Simulation summary

ωB97M-V//ωB97X-D3(BJ) run on gaseous FeF2(CO), name: carbonyldifluoroiron finished: Fe 3d contribution to the orbital from which the electron is removed in vertical ionisation = 95 %, root-mean-square radius of the orbital emptied on vertical ionisation = 0.9 Å
RPBE//rev-vdW-DF2 run on the reaction SiH3Br* → SiH3* + Br* on Si-terminated tetragonal MoSi2(112) (remark: the reactant is unbound in this method, so this means little) finished: transition-state energy relative to the adsorbed reactant = 0.39 eV
PBEsol at r²SCAN's lattice run on baddeleyite (O2Zr), (Si_{Zr}–Nb_{Zr}) defect complex, charge -1, C1 symmetry, local vibrational mode: the highest of 2, mainly a stretch of O-Si (remark: its lab check passed, but had no case like this) finished: mode frequency (harmonic) = 897 cm⁻¹
r²SCAN ΔSCF on HSE06 geometries run on all-amorphous Al2O3-on-InGaZn4O7 stack, O atom (bonded to 3 Al at 1.81 to 2.02 Å; 4.3 Å from the defect's centre; 5.2 Å into the amorphous Al2O3 from the interface) at an O vacancy (charge +2; 5.1 Å into the amorphous Al2O3 from the interface) in a stack (remark: atoms' shifts narrowly missed their lab check; one small model of the interface; includes a wider rearrangement of the stack; includes this model's interface dipole) finished: O 1s BE shift (reference: mean peak position inside the amorphous InGaZn4O7, defect absent) = 1.30 eV